Computed values

Y6GaAl2 (Immm, No. 71) by r²SCAN → DOS at the Fermi level 0.52 per eV per atom
NaPu2F8 (P-1) by r²SCAN+U → DOS at the Fermi level 0.64 per eV per atom
TiCoIr6 (P4/mmm) by r²SCAN → DOS at the Fermi level 0.76 per eV per atom
Y2Pd3ZnSn4 (P-4m2) by r²SCAN → DOS at the Fermi level 0.38 per eV per atom
Ta2Nb5Cr (Pbam, No. 55) by r²SCAN → DOS at the Fermi level 0.96 per eV per atom
DyNi3Al9 (R32) by r²SCAN → DOS at the Fermi level 0.17 per eV per atom
PtSbS4 (C2/m, No. 12) by r²SCAN+rVV10 → DOS at the Fermi level 0.65 per eV per atom
Zr2TiPd4As4 (Pm, No. 6) by r²SCAN → DOS at the Fermi level 0.14 per eV per atom
MnPd4Au (Cmmm, No. 65) by r²SCAN → DOS at the Fermi level 0.59 per eV per atom
Sr2CoO4 (Pmmn, No. 59) by r²SCAN+U → DOS at the Fermi level 0.047 per eV per atom
Pt6SnBi (P4/mmm, No. 123) by r²SCAN → DOS at the Fermi level 0.43 per eV per atom
TiVRuSn (F-43m) by r²SCAN → DOS at the Fermi level 0.037 per eV per atom